First-principles data

compound, system, functional, shortest distance from the central scandium atom to a ligand chlorine atom [Å], longest Sc–Cl distance from the central atom to a ligand [Å], Sc–N interatomic distance [Å], Cl-Sc-Cl bond angle (min.) [deg], largest Cl–Sc–Cl bond angle [deg], smallest angle subtended at scandium by its chlorine and nitrogen neighbours [deg]
gaseous ScCl3(py)⁺, "doublet, cation of: trichloro(pyridine)scandium", ωB97X-D3(BJ), 2.234, 2.385, 2.159, 67, 127, 110